First-principles data

Q: What does HSE06 give for La2Y2O [P4/mmm] (remark: doubtful: the cell and its end members may not have kept one structure)?
A: The E_mix (ref. La₄O and Y₄O, both Pm3̄m) is -89.57 meV atom⁻¹.